Q: What does LAK on r²SCAN geometries give for an In atom (bonded to 5 O; 4.00 Å from the defect) at interstitial H (charge -1; as H on metal; nearest metals In at 2.0 Å, In at 2.0 Å, Zn at 2.4 Å, Zn at 2.8 Å and In at 3.6 Å) in a-In–Ga–Zn–O with cation ratio In:Ga:Zn = 5:1:3 (remark: such values missed their lab check, which had only other elements; a learned potential made the glass; usually not the lowest form at this charge; the sign means little, as η is near 1)?
A: The ¹¹⁵In quadrupole coupling C_Q (eQV_zz/h) is -171 MHz.

Q: What does r²SCAN molecular dynamics give for a recoiling O atom in HfO2 (monoclinic baddeleyite structure, axes a < b < c, β = 99°, bonded to 4 Hf, 192-atom cell at 0 K, kicked about 3° off [010], 48° from pointing at a bonded neighbour, on a line that passes 0.4 Å from the O atom 2.7 Å ahead, one trajectory after a recoil of 24.8 eV) (remark: may be off, as a trajectory didn't conserve energy well)?
A: The time of maximum potential energy is 24.2 fs, the PKA displacement magnitude Δr at maximum E_pot is 2.60 Å, the Hf–Hf distance of closest approach in the simulation cell is 3.02 Å, the minimum Hf–O pair separation r_min attained in the simulation box is 1.60 Å and the O–O distance of closest approach in the simulation cell is 1.23 Å.

Q: What does ωB97M-V/SMD//B3LYP-D4 with no outer waters give for [AlF₃(OH)]⁻(aq) (tetrahedral, singlet)?
A: The Wiberg bond order of the Al–F bond is 0.53 and the WBI(Al–OH) is 0.63.

Task: estimate the PBEsol ΔSCF on r²SCAN+rVV10 geometries result for a surface Ru atom (bonded to 6 Al and 4 Ru, and to C and O of the adsorbate; 0.1 Å above the adsorbate-free surface's top heavy atom) beside reacted HCOOH (split into CHO2 (on Al and Ru) and H (on Ru)) on bare, unpassivated (110) RuAl (coverage 1.00 per nm²) (remark: its lab check passed, but had no case like this; its calibration, in a metal, may not carry over; other products may be lower).
Answer: Ru 3d5/2 core-level binding energy relative to E_F (calibrated against one experimental peak) 278.76 eV

Q: What does ωB97M-V//ωB97X-D3(BJ) give for the gas-phase dissociative ionization e⁻ + TaOF2 → TaF2 + O⁺ + 2 e⁻ (remark: not checked against measurements; a ground state's spin is unsure)?
A: The thermochemical threshold at 0 K is 21.73 eV.

Q: What does transition-state theory on r²SCAN+rVV10 give for the reaction [CH3O]* + Ru(EtCp)2 → EtCp* + [CH3O]Ru(EtCp) (Ru(EtCp)2 = bis(ethylcyclopentadienyl)ruthenium) at a full inhibitor layer of trimethoxy(propyl)silane (bound by Si(nPr)(OMe)3 → SiC5H13O2* + CH3O*; 1.7 per nm²) on pristine (100) surface of TiN (1.78 nm² cell, gas at 10 Pa) (remark: not checked against measurements; from a constrained structure, not a true saddle; its electronic state is in doubt; with estimated vibrations)?
A: The base-10 logarithm of the Arrhenius A factor for reaction from the adsorbed precursor state in s⁻¹ at 250 °C is 13.5 and the log10 of the first-order rate constant for reaction of the adsorbed species, in s⁻¹, at 250 °C is -44.8.

Task: estimate the B2GP-PLYP-D3(BJ)//ωB97X-D3(BJ) result for the gas-phase dissociative electron attachment e⁻ + IrHCl → IrH + Cl⁻ (remark: not checked against measurements).
Answer: thermochemical threshold at 0 K -0.18 eV

Task: estimate the r²SCAN+rVV10 result for a full inhibitor layer of butanoic acid (bound by nPrCOOH + OH* → C4H7O2* + H2O) on amorphous Al2O3 with 7.2 OH per nm² (1.11 nm² cell, 4.5 molecules per nm²) (remark: one patch of a glass that a learned potential made; the slab has a lower form).
Answer: mean O-Al bond length to the surface 1.91 Å, mean C-Al bond length to the surface 2.37 Å, mean Q_Bader of a molecule's largest adsorbed fragment -0.88 e and change in the cell's dipole moment from the uninhibited surface (positive if its positive end points outward) 0.48 e Å

Task: estimate the PBE0-D3(BJ)/SMD//B3LYP-D4 result for the reaction in water in which peracetic acid oxidizes the Si–Si bond of SiH₂(OH)–SiH₂OH (a molecular model of silicon) (3 further explicit waters, etchant at 1 mol/L, an alternative to the lowest path found, one-step oxidation) (remark: this method missed its lab check).
Answer: overall free-energy barrier ΔG‡ (25 °C, largest climb from the reactants or any earlier minimum) 65.1 kJ mol⁻¹

Q: What does transition-state theory on optB88-vdW//r²SCAN+rVV10 give for trimethylaluminium adsorbed on a full inhibitor layer of aniline (bound by aniline → C6H6N* + ½ H2; 1.9 per nm²) on clean (0001) surface of ruthenium (1.57 nm² cell) (remark: not checked against measurements; with estimated vibrations)?
A: The E_a(molecular desorption, 250 °C) in the Arrhenius rate law is 1.49 eV, the log10(k_des/s⁻¹) for molecular desorption at 150 °C is 0.7, the log10(k_des/s⁻¹) for molecular desorption at 250 °C is 4.1 and the log10(k_des/s⁻¹) for molecular desorption at 350 °C is 6.4.

Task: estimate the ωB97M-V/SMD//B3LYP-D4 with 12 explicit outer waters result for the aqueous equilibrium [TiOCl2(H2O)3] + Cl⁻ + H⁺ ⇌ [TiCl3(OH)(H2O)2] + H2O (remark: not checked against measurements, and ωB97M-V/SMD's mean absolute error on binding constants is 1.8 log units).
Answer: logarithm of the equilibrium constant (log_10 K) at 25 °C -3.2 and Δ_rG⦵(25 °C) 18.4 kJ mol⁻¹

Q: What does r2SCAN give for a Ga atom (bonded to 5 O; 2.71 Å from the defect) at an O vacancy (charge +2; the missing O was bonded to 1 In, 1 Ga and 1 Zn; nearest metals Ga at 2.3 Å, In at 2.5 Å, Zn at 2.7 Å, Ga at 2.7 Å and Ga at 3.2 Å) in amorphous form of InGaZnO₄ (remark: such values missed their lab check; a learned potential made the glass)?
A: The NQCC C_Q for Ga-71 is 16.3 MHz and the η (EFG) is 0.23.